First-principles data

compound; symmetry; system; theory; remark; result
gas-phase DI process e⁻ + ZrF₂(OH)₂ → 2e⁻ + ZrF₂(OH)⁺ + OH; -; -; PBE0-D3(BJ)//ωB97X-D3(BJ); not checked against measurements; reaction threshold energy from thermochemistry at 0 K 12.66 eV
bare tungsten(110); -; chlorotrimethylsilane adsorbed, supercell area of 1.13 nm²; transition-state theory on rev-vdW-DF2//r²SCAN+rVV10; this method missed its lab check on desorption; "Arrhenius activation energy of molecular desorption at 250 °C 0.57 eV; log10 of the molecular desorption rate constant in s⁻¹ at 150 °C 9.1; log10 of the molecular desorption rate constant in s⁻¹ at 250 °C 10.4; log10 of the molecular desorption rate constant in s⁻¹ at 350 °C 11.3; log10 of the molecular desorption rate constant in s⁻¹ at 450 °C 11.9"
AlH⁻ + O dissociation channel of electron attachment to an isolated Al(O)H molecule; -; -; r²SCAN-D4//ωB97X-D3(BJ); not checked against measurements; reaction threshold energy from thermochemistry at 0 K 5.00 eV
wurtzite OZn; #186; Au at the Zn position (Au_Zn), charge +2, spin 1/2, about Cs symmetry, nucleus: O with 1 Au at 2.02 Å and 3 Zn at 2.02 to 2.05 Å, 2.79 Å from the atom with the most spin; PBEsol on HSE06 geometries; -; "Fermi contact hyperfine coupling a_iso of ¹⁷O -0.59 MHz; A_dip(¹⁷O) (A∥ = A_iso + 2A_dip) -3.04 MHz; quadrupolar coupling constant χ of oxygen-17 -5.78 MHz; integrated spin magnetization in the atom's Voronoi volume 0.014 electrons"
MoH2Cp2 adsorbed on Mo(111); -; -; optB88-vdW//rev-vdW-DF2; "the same calculation in rev-vdW-DF2 missed its lab check on binding energies; some starts fell apart, so it may be short-lived"; "ΔG_ads (harmonic approximation, 200 °C, 10 Pa) -2.29 eV; ΔG_ads (harmonic approximation, 300 °C, 10 Pa) -2.00 eV; ΔG_ads (harmonic approximation, 400 °C, 10 Pa) -1.72 eV"
InGaZnO₄ (amorphous, quench rate = 270 K/ps); -; O atom (bonded to 1 Ga and 3 Zn at 1.83 to 2.15 Å), melt-quench model no. 8, without defects; r2SCAN; "such values missed their lab check; a learned potential made the glass"; "¹⁷O quadrupolar coupling constant C_Q -3.16 MHz; quadrupolar asymmetry parameter ηQ 0.62"
a-InGaO (In:Ga = 1:1); -; "O atom (bonded to 2 In and 1 Ga; 2.68 Å from the defect) at an O vacancy holding one H (charge +1; as H on metal; the missing O was bonded to 1 In and 3 Ga; nearest metals Ga at 1.8 Å, In at 2.0 Å, Ga at 2.5 Å, Ga at 2.7 Å and Ga at 3.0 Å)"; r2SCAN; "not checked against measurements; a learned potential made the glass; without the cell's charged background, about 0.2 eV higher per unit of positive charge; with the core hole its sign may differ"; "initial-state O 1s core-level shift (CLS) from the mean O binding energy in the defect-free film -0.09 eV; initial-state contribution to the O 1s binding energy shift, referenced to the same atom with no defect present 0.10 eV"
gas-phase DI process e⁻ + SiF₃(OSiH₃) → 2e⁻ + SiF₃⁺ + SiH₃O; -; -; B2GP-PLYP-D3(BJ)//ωB97X-D3(BJ); not checked against measurements; reaction threshold energy from thermochemistry at 0 K 15.32 eV
amorphous organosilicate dielectric (SiCOH) averaging 0.67 methyl groups per silicon atom (simulated as Si₂₇C₁₈O₄₅H₅₄); -; one H2 molecule, transition state with closest guest–host pair H···O at 2.29 Å, in one cell's bottleneck, bounded by a ring of 11 Si plus 11 O and centred 1.8 Å from the nearest atom of the glass without the guest; r²SCAN+rVV10; "the glass is a bond-switching model; the top is approximate, as no saddle converged"; "highest harmonic eigenfrequency of the guest with the glass immobilised 4450 cm⁻¹; 2nd highest harmonic frequency of the guest (host atoms fixed) 610 cm⁻¹; 3rd highest guest harmonic frequency in the frozen-host approximation 410 cm⁻¹; harmonic wavenumber ν̃ of the 4th highest guest mode in a rigid glass matrix 320 cm⁻¹; harmonic wavenumber ν̃ of the 5th highest guest mode in a rigid glass matrix 280 cm⁻¹"
dissociation of adsorbed SiClOC(CH₃)(CHC(CH₃)(O)) into adsorbed SiOC(CH₃)(CHC(CH₃)(O)) and an adsorbed Cl atom on the Si-terminated (111) surface of NiSi₂; -; -; RPBE//rev-vdW-DF2; -; intrinsic activation energy of the surface step, from the adsorbed reactant 0.74 eV
gaseous Ru(Me-amd)2; -; name: bis(N,N'-dimethylacetamidinato)ruthenium; B2GP-PLYP-D3(BJ)//ωB97X-D3(BJ); the singlet is spin-contaminated, so the true gap is probably about twice this; singlet–triplet splitting ΔEST (singlet minus triplet, no ZPE) 0.40 eV
(Al,Ti):HfO₂, tetragonal P42/nmc, 12.5% Al plus 6.25% Ti cation-site substitution with compensating vacancies on 3.12% of O sites; -; fully relaxed, single Hf₂₆Al₄Ti₂O₆₂ SQS; HSE06 on r²SCAN+rVV10 geometries; "not checked against measurements; the polar phase is strongly distorted; the tetragonal cell is distorted, and is tetragonal only on average"; "energy of the highest filled state with respect to the polar Pca2_1 phase's, with the anions as the alignment reference -0.14 eV; conduction band edge relative to that of the polar Pca21 phase, with levels aligned at the anions 0.09 eV"
short-circuited NbN(111)/Al₀.₆₇Sc₀.₃₃N(0001)/NbN(111) capacitor with a wurtzite film and N-terminated electrodes; -; idealized single-domain stack with sharp interfaces, film of 8 cation planes with minority cations ordered in zigzag chains, its in-plane lattice imposed on NbN (NaCl prototype); LDA on r²SCAN+rVV10 geometries; "the same calculation in HSE06 missed its lab check; the electrode is strained by up to 5.0%; an electrode reconstructed"; "n-type Schottky barrier with polarisation pointing away from the interface 1.37 eV; conduction-band offset from the electrode Fermi level (P toward the interface) 1.25 eV; Schottky barrier for holes ΦBp (P away from the contact) 1.43 eV; hole Schottky barrier height with polarization pointing toward the interface 1.55 eV"
clean W(110) vs. a-Si₃N₄, σ(NH₂) = 4.3 nm⁻², σ(NH) = 4.3 nm⁻²; -; "initial uptake of MoCl5 after the inhibitor acetylacetone (enol) (100 Pa; a layer with a one-molecule gap in each cell wherever it stays), precursor pressure of 10 Pa"; transition-state theory on r²SCAN+rVV10 (no better than guessing on published processes); "this method missed its lab check on sticking probabilities; first steps on ideal surfaces, not a film's selectivity; one patch of a glass that a learned potential made; the slab has a lower form; this approach missed its lab check on selectivity; uptake on Si3N4 may be too high; uptake on W(110) may be too high"; "log10 of the uptake rate ratio of W(110) to Si₃N₄ at 250 °C 0.0; log10 of the uptake rate ratio of W(110) to Si₃N₄ at 400 °C 0.1; log10 of the uptake rate ratio of W(110) to Si₃N₄ at 550 °C 7.1"
amorphous Ga₂O₃ containing an O_i defect; -; charge 0, as a peroxide ion, with O bonded to Ga at 1.97 Å, Ga at 2.01 Å, and O bonded to Ga at 1.88 Å, Ga at 2.12 Å; r2SCAN; a learned potential made the glass; "oxygen–oxygen bond length 1.470 Å; highest harmonic vibrational frequency of the defect atoms (host fixed) 910 cm⁻¹; mean atoms-in-molecules (AIM) charge of that oxygen -0.72 e"
abstraction reaction HfF₄ + H → HfF₃ + HF in the gas phase; -; -; r²SCAN-D4//ωB97X-D3(BJ); "the same calculation in ωB97M-V missed its lab check on activation energies; the saddle lies below the separated products; strong spin-orbit coupling is left out"; H(TS) − H(separated reactants) at 298 K on the doublet (S = 1/2) surface 75.8 kJ mol⁻¹